Compound; Case; Functional; Remark; Result
the aqueous oxidation of the Ge-Ge bond of Ge(SiH3)2(OH)-GeH3 (a cluster model of SiGe) by HO2⁻; 3 further explicit waters, etchant at 1 mol/L, one-step oxidation; ωB97M-V/SMD//B3LYP-D4; this method missed its lab check; "relative electronic energy of the pre-reactive complex (separated reactants set to zero) -45.7 kJ mol⁻¹; electronic energy of the transition state relative to the separated reactants (2 Ge-O bonds form, Ge-Ge breaks, O-O breaks and H transfer) 22.9 kJ/mol; electronic energy of the post-reactive complex measured from the reactants at infinite separation -405.6 kJ mol⁻¹"
a-InGaZnO₄ (cooling rate 270 K/ps); "O atom (bonded to 2 Ga and 1 Zn; 3.44 Å from the defect) at an O vacancy holding two H (charge 0; as two H on metals; the missing O was bonded to 2 In, 1 Ga and 1 Zn; nearest metals Ga at 1.8 Å, In at 2.2 Å, In at 2.3 Å, Zn at 2.3 Å and In at 3.6 Å)"; LAK on r²SCAN geometries; "such values missed their lab check; a learned potential made the glass"; electric quadrupole coupling constant C_Q of the O-17 nucleus 5.14 MHz